Crystal  Space group  Case  experimental value  Theory  Result
VSSe  P3m1  constrained to the HfSSe lattice  -  AM05  electronic density of states near the Fermi level (within about 0.4 eV) 0.699 states/eV per atom; spin polarisation in the vicinity of the Fermi level -0.12 %; highest spin moment of any atom 1.119 μB
BaCuGe3  Fmm2  -  -  MS2  electronic density of states near the Fermi level (within about 0.4 eV) 0.255 states/eV per atom
Ti2WMoS2Se6  Pmm2  -1% biaxial strain in the (010) plane  -  vdW-DF-cx  electronic density of states near the Fermi level (within about 0.4 eV) 0.563 states/eV per atom
ordered Ta5Mo0.5W0.5  P-1  -  -  HSE06 hybrid DFT  electronic density of states near the Fermi level (within about 0.4 eV) 0.896 states/eV per atom; energy relative to the composition-weighted average of Ta5Mo and Ta5W in their C2/m forms 0.361 meV/atom
In2Ge2ScGaTe6  C2  -  -  DFT-LDA  electronic density of states near the Fermi level (within about 0.4 eV) 0.330 states/eV per atom
CoAgTe4  P2/m  -  -  r2SCAN+rVV10  electronic density of states near the Fermi level (within about 0.4 eV) 0.430 states/eV per atom
Sc2CoPt3Ag2  Fmmm  -  -  GGA-PBEsol  electronic density of states near the Fermi level (within about 0.4 eV) 0.533 states/eV per atom; spin polarisation in the vicinity of the Fermi level -59.69 %; polycrystalline shear modulus in the Voigt-Reuss-Hill approximation 80.67 GPa; Hill-averaged Young's modulus 209.5 GPa; Γ-point frequency of the computational cell's topmost phonon branch 251.2 cm-1; highest spin moment of any atom 0.762 μB
Mg2NiPd3Al2  I4mm  -  -  r2SCAN meta-GGA  electronic density of states near the Fermi level (within about 0.4 eV) 0.386 states/eV per atom; Γ-point frequency of the computational cell's topmost phonon branch 320.4 cm-1; energy relative to the composition-weighted average of MgNi2Al and MgPd2Al in their P4/mmm forms 13.27 meV/atom
Mg2PdPtH8  C2/m  -  -  r2SCAN meta-GGA  electronic density of states near the Fermi level (within about 0.4 eV) 0.041 states/eV per atom
Nb4Ni4SiGe3  I4mm  +1.5% uniaxial strain along [110]  -  GGA-PBEsol  electronic density of states near the Fermi level (within about 0.4 eV) 0.722 states/eV per atom; energy difference ΔE with respect to the unstrained lattice 1.762 meV/atom; uniaxial normal stress (compression negative) 2.573 GPa
YZr2Rh3  P4/mmm  -  -  HSE06 hybrid DFT  electronic density of states near the Fermi level (within about 0.4 eV) 0.564 states/eV per atom
ScAuAg  I4mm  -  -  BEEF-vdW  electronic density of states near the Fermi level (within about 0.4 eV) 0.414 states/eV per atom
ordered In1.5Al0.5P  Ibam  -  -  r2SCAN+SOC  electronic density of states near the Fermi level (within about 0.4 eV) 0.251 states/eV per atom
CaEu2La3Zn3In3  Imm2  -  -  r2SCAN meta-GGA  electronic density of states near the Fermi level (within about 0.4 eV) 1.275 states/eV per atom; spin polarisation in the vicinity of the Fermi level 59.34 %; highest spin moment of any atom 6.969 μB; energy relative to the composition-weighted average of CaLaZnIn and EuLaZnIn in their F-43m forms 1.775 meV/atom
In2CuGa3O6  C2/m  -  -  N12  electronic density of states near the Fermi level (within about 0.4 eV) 0.216 states/eV per atom
ordered Sn0.4Ge0.3Si0.3  R3m  -  -  GGA-PBEsol  electronic density of states near the Fermi level (within about 0.4 eV) 0.169 states/eV per atom
Ta2CSe2  C2/m  -  -  r2SCAN+D3(BJ)  electronic density of states near the Fermi level (within about 0.4 eV) 0.203 states/eV per atom; Γ-point frequency of the computational cell's topmost phonon branch 623.8 cm-1
D022 niobium trialuminide  -  -  -  HSE06 hybrid DFT  electronic density of states near the Fermi level (within about 0.4 eV) 0.117 states/eV per atom; Γ-point frequency of the computational cell's topmost phonon branch 365.3 cm-1
Ba2Te2SeS3  Fmm2  -  -  DFT-LDA  electronic density of states near the Fermi level (within about 0.4 eV) 0.217 states/eV per atom
B2 CoFe  Pm-3m  -  ordered moment = 3 μB (B2, for Fe, ordered alloy, approximate value, polarised neutron diffraction)  DFT-LDA  electronic density of states near the Fermi level (within about 0.4 eV) 0.833 states/eV per atom; spin polarisation in the vicinity of the Fermi level -65.19 %; highest spin moment of any atom 2.898 μB
NbReMo2Se8  Pmm2  -  -  r2SCAN meta-GGA  electronic density of states near the Fermi level (within about 0.4 eV) 0.403 states/eV per atom
Ca2Rh6GaSnGe2  P-6m2  -  -  GGA-PBEsol  electronic density of states near the Fermi level (within about 0.4 eV) 0.517 states/eV per atom; Γ-point frequency of the computational cell's topmost phonon branch 330.5 cm-1
Si2CGe  P3m1  -  -  MS1  electronic density of states near the Fermi level (within about 0.4 eV) 0.127 states/eV per atom
ordered Ta0.5Nb0.5Pt4  P4/m  -  -  HSEsol+SOC  electronic density of states near the Fermi level (within about 0.4 eV) 0.660 states/eV per atom; energy relative to the composition-weighted average of TaPt4 and NbPt4 in their I4/m forms -0.459 meV/atom
Y2Mn3FeAl4C2  Fmmm  -  -  AM05  electronic density of states near the Fermi level (within about 0.4 eV) 0.637 states/eV per atom; spin polarisation in the vicinity of the Fermi level -10.57 %; highest spin moment of any atom 1.125 μB
PdAu4In  P-1  -  -  r2SCAN meta-GGA  electronic density of states near the Fermi level (within about 0.4 eV) 0.312 states/eV per atom
Cu4AlGaS6  Cm  +2.4% biaxial strain in the (001) plane, other dimensions held  -  HISS  electronic density of states near the Fermi level (within about 0.4 eV) 0.336 states/eV per atom; energy difference ΔE with respect to the unstrained lattice 10.72 meV/atom; ⟨σ∥⟩ (tension positive) 3.766 GPa
Zr3O  R-3c  -  -  GGA-PBEsol  electronic density of states near the Fermi level (within about 0.4 eV) 0.608 states/eV per atom
YMnRuSi2  I-4m2  -  -  r2SCAN+rVV10  electronic density of states near the Fermi level (within about 0.4 eV) 0.321 states/eV per atom; spin polarisation in the vicinity of the Fermi level 16.69 %; highest spin moment of any atom 3.084 μB; energy relative to the composition-weighted average of YMn2Si2 and YRu2Si2 in their I4/mmm forms -43.99 meV/atom
TaVPd10  C2/m  constrained to the HfTaPd10 lattice  -  r2SCAN meta-GGA  electronic density of states near the Fermi level (within about 0.4 eV) 0.715 states/eV per atom; spin polarisation in the vicinity of the Fermi level 24.87 %; highest spin moment of any atom 1.833 μB
CrB2  P63/mmc  -  -  OFR2  electronic density of states near the Fermi level (within about 0.4 eV) 0.387 states/eV per atom
Ta6CN5  P-31m  -  -  DFT-LDA  electronic density of states near the Fermi level (within about 0.4 eV) 0.254 states/eV per atom